bare C54-TiSi2(001), reaction BuSH → SBu* + H* (by S-H scission; BuSH = butanethiol), 1.57 nm² cell, gas at 10 Pa
functional: transition-state theory on rev-vdW-DF2//r2SCAN+rVV10
remark: this method missed its lab check on sticking probabilities; the slab has a lower form
Arrhenius activation energy for reaction from the adsorbed state (250 °C): 0.19 eV
log10(k/s⁻¹) from the adsorbed state at 250 °C: 11.1
log10 of the back-reaction rate constant in s⁻¹ at 250 °C: 4.2
log10 of the reaction probability per surface collision at 250 °C: 0.0

amorphous Si3N4 with 4.3 NH2 and 4.3 NH per nm², reaction N-H* + MoCl5 → N-MoCl4* + HCl at a full inhibitor layer of CF3COOH (bound by CF3COOH + NH2* → C2O2F3* + NH3; 3.4 per nm²), 1.16 nm² cell, gas at 10 Pa
functional: transition-state theory on optB88-vdW//r2SCAN+rVV10
remark: not checked against measurements; its edge-sharing tetrahedra may be unusually reactive; one patch of a glass that a learned potential made; the slab has a lower form; with estimated vibrations
Arrhenius activation energy for reaction from the adsorbed state (400 °C): 2.08 eV
log10(k/s⁻¹) from the adsorbed state at 400 °C: -4.9
log10 of the back-reaction rate constant in s⁻¹ at 400 °C: -1.1
log10 of the reaction probability per surface collision at 400 °C: -16.3

pristine TiN(100), reaction Ru(tmm)(CO)3 → Ru(tmm)(CO)2* + CO* (Ru(tmm)(CO)3 = tricarbonyl(trimethylenemethane)ruthenium) at a full inhibitor layer of 1-hexyne (bound by BuCCH → C6H9* + ½ H2; 5.6 per nm²), supercell area 1.78 nm², p_gas = 10 Pa
functional: transition-state theory on rev-vdW-DF2//r2SCAN+rVV10
remark: not checked against measurements; a higher saddle may lie on the way; a spectator ligand has slipped on or left its metal; an unconfirmed saddle; its electronic state is in doubt; the inhibitors move aside, over an unknown barrier; with estimated vibrations
Arrhenius activation energy for reaction from the adsorbed state (250 °C): 2.83 eV
log10(k/s⁻¹) from the adsorbed state at 250 °C: -16.0
log10 of the forward turnover frequency in s⁻¹ at 250 °C, neglecting the reverse reaction: -27.0

amorphous Al2O3 with 7.2 OH/nm², reaction [C4H9O3P]H* + Ru(EtCp)2 → [C4H9O3P]Ru(EtCp)* + EtCpH (Ru(EtCp)2 = bis(ethylcyclopentadienyl)ruthenium) at a full inhibitor layer of butylphosphonic acid (bound by BuPO3H2 + OH* → PC4H10O3* + H2O; 5.4 per nm²), less one molecule per cell,, supercell area 1.11 nm², p_gas = 10 Pa
functional: transition-state theory on rev-vdW-DF2//r2SCAN+rVV10
remark: not checked against measurements; one patch of a glass that a learned potential made; the reference layer relaxed to a lower form; the slab has a lower form; with estimated vibrations
Arrhenius activation energy for reaction from the adsorbed state (250 °C): 2.23 eV
log10(k/s⁻¹) from the adsorbed state at 250 °C: -9.6
log10 of the back-reaction rate constant in s⁻¹ at 250 °C: 5.6
Arrhenius-form activation energy for release of the gaseous product from the surface at 250 °C: 0.64 eV
lg(k_des/s⁻¹) for gaseous product desorption, T = 250 °C: 10.8
log10 of the reaction probability per surface collision at 250 °C: -21.8

hydroxylated monoclinic ZrO2(-111), with 4.5 bridging OH per nm², reaction O-H* + Hf(NMe2)4 → O-Hf(NMe2)3* + HNMe2 (Hf(NMe2)4 = tetrakis(dimethylamido)hafnium), 1.33 nm² cell, gas at 10 Pa
functional: transition-state theory on optB88-vdW//r2SCAN+rVV10
remark: r2SCAN+rVV10 missed its lab check on sticking probabilities; includes a rearrangement of the surface
Arrhenius activation energy for reaction from the adsorbed state (250 °C): 0.45 eV
log10(k/s⁻¹) from the adsorbed state at 250 °C: 8.9

amorphous SiO2 with 4.1 OH per nm², reaction C6H4N3* + H2O → benzotriazole + OH* at a full inhibitor layer of benzotriazole (bound by benzotriazole + OH* → C6H4N3* + H2O; 2.1 per nm²), 1.45 nm² cell, gas at 10 Pa
functional: transition-state theory on ωB97M-V//r2SCAN+rVV10
remark: r2SCAN+rVV10 missed its lab check on layers' densities and losses; a higher saddle may lie on the way; one patch of a glass that a learned potential made; the slab has a lower form
Arrhenius activation energy for reaction from the adsorbed state (250 °C): 0.68 eV
log10(k/s⁻¹) from the adsorbed state at 250 °C: 6.1
log10 of the back-reaction rate constant in s⁻¹ at 250 °C: 1.4
log10 of the reaction probability per surface collision at 250 °C: -5.0

clean Ru(0001), reaction HfCp(NMe2)3 → C11H22HfN3* + H* (by C-H scission; HfCp(NMe2)3 = (cyclopentadienyl)tris(dimethylamido)hafnium) at a full inhibitor layer of pivalic acid (bound by tBuCOOH → C5H9O2* + ½ H2; 3.8 per nm²), supercell area 1.57 nm², p_gas = 10 Pa
functional: transition-state theory on r2SCAN+rVV10
remark: not checked against measurements; with estimated vibrations
Arrhenius activation energy for reaction from the adsorbed state (250 °C): 1.84 eV
log10 of the frequency factor for reaction of the adsorbed molecule in s⁻¹ at 250 °C: 8.4
log10(k/s⁻¹) from the adsorbed state at 250 °C: -9.4
log10 of the reaction probability per surface collision at 250 °C: -23.4

clean Cu(111), reaction Hf(NMe2)4 → C8H23HfN4* + H* (by C-H scission; Hf(NMe2)4 = tetrakis(dimethylamido)hafnium) at a full inhibitor layer of HCOOH (bound by HCOOH → CHO2* + ½ H2; 6.7 per nm²), less one molecule per cell,, supercell area 1.48 nm², p_gas = 10 Pa
functional: transition-state theory on rev-vdW-DF2//r2SCAN+rVV10
remark: not checked against measurements; an unconfirmed saddle; the inhibitors move aside, over an unknown barrier; with estimated vibrations
Arrhenius activation energy for reaction from the adsorbed state (250 °C): 0.34 eV
log10(k/s⁻¹) from the adsorbed state at 250 °C: 9.9
log10 of the back-reaction rate constant in s⁻¹ at 250 °C: 7.2
log10 of the reaction probability per surface collision at 250 °C: -0.5

clean Pt(111), reaction [C5H6O2]H* + HfCl4 → [C5H6O2]HfCl3* + HCl at a full inhibitor layer of acetylacetone (enol) (bound by Hacac → C5H7O2* + ½ H2; 2.4 per nm²), supercell area 1.67 nm², p_gas = 10 Pa
functional: transition-state theory on rev-vdW-DF2//r2SCAN+rVV10
remark: not checked against measurements; with estimated vibrations
Arrhenius activation energy for reaction from the adsorbed state (250 °C): 0.66 eV
log10(k/s⁻¹) from the adsorbed state at 250 °C: 6.8
log10 of the reaction probability per surface collision at 250 °C: -3.1

amorphous TiO2 with 4.1 OH per nm², carrying the product of O-H* + MoF6 → O-MoF5* + HF (with that O pulled off the surface in the product's settled form), reaction MoOF5* + H2 → MoHOF4* + HF, supercell area 1.46 nm², p_gas = 10 Pa
functional: transition-state theory on optB88-vdW//r2SCAN+rVV10
remark: not checked against measurements; one patch of a glass that a learned potential made; the adsorbed and transition states count from slightly different forms of the surface; the precursor's own reaction is doubtful; the reference surface relaxed to a lower form; the surface rearranged as it relaxed
Arrhenius activation energy for reaction from the adsorbed state (250 °C): 1.55 eV
log10(k/s⁻¹) from the adsorbed state at 250 °C: -5.6

W(110), with half a layer of O in threefold hollows (2×1), reaction Hf(NMe2)4 → C8H23HfN4* + H* (by C-H scission, on the surface's metal atoms; Hf(NMe2)4 = tetrakis(dimethylamido)hafnium), 1.13 nm² cell, gas at 10 Pa
functional: transition-state theory on optB88-vdW//r2SCAN+rVV10
remark: r2SCAN+rVV10 missed its lab check on sticking probabilities; the adsorbed molecule has a nearly broken bond; with estimated vibrations
Arrhenius activation energy for reaction from the adsorbed state (250 °C): 0.53 eV
log10(k/s⁻¹) from the adsorbed state at 250 °C: 8.0

amorphous HfO2 with 6.7 OH/nm², reaction aniline → aniline* (which only swaps a proton with the surface), supercell area 1.19 nm², p_gas = 10 Pa
functional: transition-state theory on ωB97M-V//r2SCAN+rVV10
remark: r2SCAN+rVV10 missed its lab check on sticking probabilities; one patch of a glass that a learned potential made; the saddle may be that of another motion; the step only swaps a proton, and leaves the molecule whole; with estimated vibrations
Arrhenius activation energy for reaction from the adsorbed state (250 °C): 1.17 eV
log10(k/s⁻¹) from the adsorbed state at 250 °C: 1.8
log10 of the forward turnover frequency in s⁻¹ at 250 °C, neglecting the reverse reaction: 1.0

clean Mo(110), reaction SiH2(NEt2)2 → SiH(NEt2)2* + H* (SiH2(NEt2)2 = bis(diethylamino)silane) at a full inhibitor layer of (dimethylamino)trimethylsilane (bound by SiMe3(NMe2) → SiC5H14N* + ½ H2; 2.0 per nm²), supercell area 1.54 nm², p_gas = 10 Pa
functional: transition-state theory on rev-vdW-DF2//r2SCAN+rVV10
remark: not checked against measurements; from a constrained structure, not a true saddle; the inhibitors move aside, over an unknown barrier; the top may be a constrained point on the way into the layer; with estimated vibrations
Arrhenius activation energy for reaction from the adsorbed state (250 °C): 0.77 eV
log10(k/s⁻¹) from the adsorbed state at 250 °C: 4.6
log10 of the back-reaction rate constant in s⁻¹ at 250 °C: -2.6
log10 of the reaction probability per surface collision at 250 °C: -10.4

amorphous WO3 with 4.1 OH per nm² (a model of tungsten's native oxide), reaction O-H* + MoOF4 → O-MoOF3* + HF, 1.46 nm² cell, gas at 10 Pa
functional: transition-state theory on ωB97M-V//r2SCAN+rVV10
remark: r2SCAN+rVV10 missed its lab check on sticking probabilities; an unconfirmed saddle; one patch of a glass that a learned potential made; with estimated vibrations
Arrhenius activation energy for reaction from the adsorbed state (250 °C): 0.51 eV
log10(k/s⁻¹) from the adsorbed state at 250 °C: 8.3
log10 of the back-reaction rate constant in s⁻¹ at 250 °C: 12.9
log10 of the reaction probability per surface collision at 250 °C: -0.5

H–Si(110) (every top-layer Si singly H-terminated), reaction Si-H* + PH2(tBu) → Si-PH(tBu)* + H2 (PH2(tBu) = (tert-butyl)phosphine), supercell area 1.25 nm², p_gas = 10 Pa
functional: transition-state theory on optB88-vdW//r2SCAN+rVV10
remark: r2SCAN+rVV10 missed its lab check on sticking probabilities; with estimated vibrations
Arrhenius activation energy for reaction from the adsorbed state (250 °C): 1.90 eV
log10(k/s⁻¹) from the adsorbed state at 250 °C: -6.3
log10 of the back-reaction rate constant in s⁻¹ at 250 °C: -5.5
log10 of the reaction probability per surface collision at 250 °C: -19.2

amorphous Si2N2O with surface coverages of 1.7 nm⁻² for NH2, 3.4 nm⁻² for OH and 3.4 nm⁻² for NH, reaction O-[C3H9Si]* + HfCl4 → O-HfCl3* + [C3H9Si]Cl at a full inhibitor layer of (dimethylamino)trimethylsilane (bound by SiMe3(NMe2) + H* → SiC3H9* + C2H7N; 2.5 per nm²), supercell area 1.18 nm², p_gas = 10 Pa
functional: transition-state theory on r2SCAN+rVV10
remark: not checked against measurements; its edge-sharing tetrahedra may be unusually reactive; one patch of a glass that a learned potential made; the slab has a lower form; with estimated vibrations
Arrhenius activation energy for reaction from the adsorbed state (250 °C): 1.99 eV
log10 of the frequency factor for reaction of the adsorbed molecule in s⁻¹ at 250 °C: 13.1
log10(k/s⁻¹) from the adsorbed state at 250 °C: -6.1
log10 of the back-reaction rate constant in s⁻¹ at 250 °C: 1.9
log10 of the reaction probability per surface collision at 250 °C: -19.8